Calculated properties

Within vdW-DF3-opt2, a neutral Sc-on-Zn antisite defect in Sc₂HfZn₆ [#191] (27-atom supercell) is found to have a density of states within about 0.4 eV of the Fermi level of 0.630 states/eV per atom.

Within SG4, Mg₅S₄Se [#139] (remark: doubtful) is found to have an electron effective mass of 0.33 m_e.

Pd₅Ag(1 0 1) [#123] (10.7-Å-thick slab) was studied in DFT-HSE06 (remark: doubtful: it includes the strain energy of another functional's geometry), where its surface energy equals 1.39 J/m2.

Hf₃CdHg₂Ga₆ [#12] was studied in MVS, where its density of states within about 0.4 eV of the Fermi level equals 0.293 states/eV per atom.

A neutral Pb-on-S antisite in MgPbSSe [P2/m] (32-atom cell) was studied in DFT-PBEsol, where its net spin moment of the cell equals 1.989 μB and its largest spin moment on one atom equals 0.437 μB.

Within DFT-r2SCAN, YAuSi(112̄0) [#186] (10.6-Å-thick slab) is found to have a surface energy of 1.51 J/m2.

Within DFT-HSE06, ScAl₂Si₂(112̄0) [#164] (10.3-Å-thick slab) is found to have a density of states within about 0.2 eV of the Fermi level of 0.277 states/eV per atom.

NiGaF6 [R-3] was studied in DFT-r2SCAN, where its volume equals 11.4 Å³/atom.

Co substituting for Fe in a sheet of Fe2NiTe2 (1 in 8) was studied in DFT-HSE06 (remark: doubtful), where its work function equals 4.43 eV.

The (11-20) surface of BaPt3 [R-3m] (4.5 Å film) was studied in DFT-r2SCAN, where its mean distance to the nearest neighbour equals 2.696 Å, its distance between the film's outermost nuclei equals 2.253 Å and its shortest distance between two atoms equals 2.603 Å.

Within HISS, 2H-Ag is found to have a density of states within about 0.4 eV of the Fermi level of 0.230 states/eV per atom.

Within vdW-DF-C09, FeCo₅(1 1 0) [#123] (6.9-Å-thick slab) is found to have a magnetic moment of 1.82 μB/atom.

Within MACE-MPA-0 (machine-learned potential), a Si atom occupying an Al lattice site in Zr₅AlSb₃ [#193] (1 out of 4) is found to have a substitution energy of -0.97 eV.

Ba₂AuSe(1 0 0) [#63] (11.3-Å-thick slab) was studied in DFT-r2SCAN, where its work function equals 2.36 eV.

Within LAK, Ti2Pt2GaSb [I-42d] (remark: doubtful: it includes the strain energy of another functional's geometry) is found to have a formation energy of -0.94 eV/atom.

A (100)-cut slab of VTaC₂ (thickness: approx. 13 Å) was studied in DFT-r2SCAN, where its density of states within about 0.2 eV of the Fermi level equals 0.415 states/eV per atom.